Q: What does r²SCAN+SOC give for a Sn_{Zn} center in Mg3PtPd2Zn3 (space group P-62m) (1 out of 9) (remark: doubtful: it includes the strain energy of another functional's geometry)?
A: The ΔE_sub is 0.1 eV.

Q: What does r²SCAN+D3(BJ) give for WMo3ReS10 (space group Cm)?
A: The mean atomic volume is 18 Å^3/atom.

Q: What does WC give for La8Au6LiCu (space group Fmm2) (remark: doubtful: it includes the strain energy of another functional's geometry)?
A: The alloy formation enthalpy from the Pmm2 parent compounds La4Au3Cu and La4Au3Li is -0.464 meV per atom.

Task: estimate the DD-PBE0 result for SnSi7C8 (space group C2).
Answer: calculated largest energy gap near the Fermi level 2.387 eV and calculated energy gap between occupied and unoccupied states 2.387 eV

Task: estimate the r²SCAN+SOC result for a neutral C_{Si} center (site 3 of 4) in ZrMoSi4C6 (space group Pmm2) (calculated in a cell of 48 atoms).
Answer: mean density of states in a window of roughly ±0.4 eV centred on E_F 0.198 states/eV per atom

Q: What does PBEsol+DMFT give for ScCoNiGa (space group F-43m)?
A: The largest long-lived d-shell local moment in the paramagnetic state is 0.507 μ_B and the maximum equal-time d-shell moment is 1.467 μ_B.

Task: estimate the r²SCAN-L result for Cd substituting for Al (site 3 of 4) in Ti2TaAl9 (space group P-1) (1 in 18) (remark: doubtful: it includes the strain energy of another functional's geometry).
Answer: ΔE_sub 1.5 eV

Task: estimate the HSE result for a (100) slab of Hf2Rh2In (space group P4/mbm) (film 7.5 angstroms in thickness).
Answer: electron work function 3.8 eV

Q: What does r²SCAN give for ordered LaAgSi0.5Sn0.5 (space group P3m1) (remark: doubtful: it includes the strain energy of another functional's geometry)?
A: The E_form is -0.6 eV/atom.

Q: What does r²SCAN give for a neutral V_{Ba} center (next to 5 Ag and 2 Cu) in Ba4Ag3Cu (space group Pmm2) (calculated in a cell of 32 atoms)?
A: The average outward breathing displacement of the defect's nearest neighbours is 0.074 Å and the maximum atomic displacement in the host lattice is 0.225 Å.

Task: estimate the r²SCAN+D3(BJ) result for a neutral W_{Pt} center (site 1 of 2) in ordered W0.5Mo2.5Ir2Pt (space group Pmm2) (vs. pure elements, 48 atoms/cell).
Answer: E_f 1.6 eV

Q: What does DFT-LDA give for a neutral V_{Si} center (site 2 of 3) in ordered Sn0.375Ge0.25Si0.375 (space group P3m1) (vs. pure elements, 32 atoms/cell)?
A: The E_f is 1.3 eV.